Simulation summary

LiMgNi2Ga2 (P-3m1) by Meep, on r2SCAN → wire-grid extinction ratio (ER) at λ = 248 nm 27.9 dB, TM transmittance of the wire-grid polarizer at 248 nm 48 %
ScPdSi (Pnma) by Meep, on r2SCAN → wire-grid extinction ratio (ER) at λ = 248 nm 30.7 dB, TM transmittance of the wire-grid polarizer at 248 nm 45 %
Sb8S3 (R-3m, rhombohedral) by Meep, on r2SCAN+D4 → wire-grid extinction ratio (ER) at λ = 248 nm 22.4 dB, TM transmittance of the wire-grid polarizer at 248 nm 51 %
AgHgAsO4 (Cmcm) by Meep, on r2SCAN with the gap of HSE06 → wire-grid extinction ratio (ER) at λ = 248 nm 8.6 dB, TM transmittance of the wire-grid polarizer at 248 nm 70 %
AgHg2AlTe4 (I-42m, tetragonal), gap: own, wavelength: 248, period: 100, width: 30, height: 150 by Meep, on r2SCAN+rVV10 → wire-grid extinction ratio (ER) at λ = 248 nm 36.0 dB, TM transmittance of the wire-grid polarizer at 248 nm 43 %
ScZrOs2 (Fm-3m, cubic) by Meep, on r2SCAN → wire-grid extinction ratio (ER) at λ = 248 nm 33.0 dB, TM transmittance of the wire-grid polarizer at 248 nm 53 %
ZnNi9O10 (P-1, triclinic) by Meep, on r2SCAN+U with the gap of HSE06 → wire-grid extinction ratio (ER) at λ = 248 nm 8.7 dB, TM transmittance of the wire-grid polarizer at 248 nm 61 %
NaHg12 (Im-3, cubic) by Meep, on r2SCAN → wire-grid extinction ratio (ER) at λ = 248 nm 10.5 dB, TM transmittance of the wire-grid polarizer at 248 nm 39 %
ordered CdSe0.75S0.25 (Pmn21, orthorhombic), gap: HSE06, wavelength: 248, period: 100, width: 30, height: 240 by Meep, on r2SCAN+rVV10 with the gap of HSE06 → wire-grid extinction ratio (ER) at λ = 248 nm 60.1 dB, TM transmittance of the wire-grid polarizer at 248 nm 23 %
Sc3Co2ZnIn3 (P-6, hexagonal) by Meep, on r2SCAN → wire-grid extinction ratio (ER) at λ = 248 nm 27.7 dB, TM transmittance of the wire-grid polarizer at 248 nm 47 %
Mn3Pd7 (C2/m, monoclinic) by Meep, on r2SCAN → wire-grid extinction ratio (ER) at λ = 248 nm 20.0 dB, TM transmittance of the wire-grid polarizer at 248 nm 45 %
Sc3IrO6 (R-3, rhombohedral) by Meep, on r2SCAN with the gap of HSE06 → wire-grid extinction ratio (ER) at λ = 248 nm 6.8 dB, TM transmittance of the wire-grid polarizer at 248 nm 78 %
Fe3Co4Ge (P4/mmm, tetragonal) by Meep, on r2SCAN → wire-grid extinction ratio (ER) at λ = 248 nm 20.7 dB, TM transmittance of the wire-grid polarizer at 248 nm 44 %
PtSbTe (P213) by Meep, on r2SCAN+rVV10 → wire-grid extinction ratio (ER) at λ = 248 nm 26.4 dB, TM transmittance of the wire-grid polarizer at 248 nm 47 %
pyrochlore Lu2Ru2O7, gap: own, wavelength: 248, period: 100, width: 30, height: 150 by Meep, on r2SCAN → wire-grid extinction ratio (ER) at λ = 248 nm 18.3 dB, TM transmittance of the wire-grid polarizer at 248 nm 55 %
CaSnI4 (P2/m, monoclinic) by Meep, on r2SCAN with the gap of HSE06 → wire-grid extinction ratio (ER) at λ = 248 nm 34.4 dB, TM transmittance of the wire-grid polarizer at 248 nm 44 %
Ba3VO6 (Cmc21) by Meep, on r2SCAN with the gap of HSE06 → wire-grid extinction ratio (ER) at λ = 248 nm 4.0 dB, TM transmittance of the wire-grid polarizer at 248 nm 85 %
K2NiF4-type K2CoF4 (I4/mmm) by Meep, on r2SCAN with the gap of HSE06 → wire-grid extinction ratio (ER) at λ = 248 nm -0.1 dB, TM transmittance of the wire-grid polarizer at 248 nm 98 %
SmPdHg (P-62m, hexagonal) by Meep, on r2SCAN+rVV10 → wire-grid extinction ratio (ER) at λ = 248 nm 20.3 dB, TM transmittance of the wire-grid polarizer at 248 nm 43 %
Fe2Ni5 (C2/c) by Meep, on r2SCAN → wire-grid extinction ratio (ER) at λ = 248 nm 18.8 dB, TM transmittance of the wire-grid polarizer at 248 nm 45 %
AcHg2O (P21/m, monoclinic) by Meep, on r2SCAN → wire-grid extinction ratio (ER) at λ = 248 nm 10.2 dB, TM transmittance of the wire-grid polarizer at 248 nm 34 %
Sc6Zr2O (C2/m, monoclinic) by Meep, on r2SCAN → wire-grid extinction ratio (ER) at λ = 248 nm 19.4 dB, TM transmittance of the wire-grid polarizer at 248 nm 43 %
TiWZn (P4/nmm, tetragonal) by Meep, on r2SCAN → wire-grid extinction ratio (ER) at λ = 248 nm 31.9 dB, TM transmittance of the wire-grid polarizer at 248 nm 51 %
V6MnGe (P4/mmm, tetragonal) by Meep, on r2SCAN → wire-grid extinction ratio (ER) at λ = 248 nm 28.3 dB, TM transmittance of the wire-grid polarizer at 248 nm 54 %
Ba2GaGeN (P21/m, monoclinic) by Meep, on r2SCAN → wire-grid extinction ratio (ER) at λ = 248 nm 24.0 dB, TM transmittance of the wire-grid polarizer at 248 nm 44 %
monoclinic KGW by Meep, on r2SCAN+U with the gap of HSE06 → wire-grid extinction ratio (ER) at λ = 248 nm 0.5 dB, TM transmittance of the wire-grid polarizer at 248 nm 99 %
LaMgAg (P-62m, hexagonal) by Meep, on r2SCAN → wire-grid extinction ratio (ER) at λ = 248 nm 17.7 dB, TM transmittance of the wire-grid polarizer at 248 nm 41 %
CaNi3Al2 (P6/mmm, hexagonal) by Meep, on r2SCAN → wire-grid extinction ratio (ER) at λ = 248 nm 17.7 dB, TM transmittance of the wire-grid polarizer at 248 nm 41 %
Sc4HfN4 (R-3m, rhombohedral) by Meep, on r2SCAN → wire-grid extinction ratio (ER) at λ = 248 nm 30.3 dB, TM transmittance of the wire-grid polarizer at 248 nm 46 %
YSbTe (P4/nmm, tetragonal) by Meep, on r2SCAN+rVV10 → wire-grid extinction ratio (ER) at λ = 248 nm 33.2 dB, TM transmittance of the wire-grid polarizer at 248 nm 47 %
HfCuGe2 (P4/nmm, tetragonal) by Meep, on r2SCAN → wire-grid extinction ratio (ER) at λ = 248 nm 31.8 dB, TM transmittance of the wire-grid polarizer at 248 nm 48 %
Pd2InSn2 (P4/mbm, tetragonal) by Meep, on r2SCAN → wire-grid extinction ratio (ER) at λ = 248 nm 23.6 dB, TM transmittance of the wire-grid polarizer at 248 nm 49 %